First-principles data

compound; space group; system; method; remark; result
orthorhombic Co₆FePt; No. 63; -; PET-OMat-S (machine-learned potential); without LO-TO splitting; top zone-centre optical mode 260 cm^-1
marcasite-type OsSb₂; -; +1% uniaxial strain along [100]; r2SCAN; -; "longest Sb bond length in the first coordination shell 3.231 Å; ⟨ε_⊥⟩ -0.305 %"
monoclinic Ge₂MoSi₂Ti; No. 5; +2.4% biaxial strain in the (100) plane; PBEsol; -; "density of electronic states g(E) within roughly 0.2 eV on either side of the Fermi level 0.446 states/eV per atom; strain-induced change in total energy 16.33 meV atom⁻¹; mean biaxial stress (tension positive) 7.567 GPa"
orthorhombic As₂Na₃Sc; No. 65; at 2 GPa; PBE; -; density of electronic states g(E) within roughly 0.2 eV on either side of the Fermi level 0.324 states/eV per atom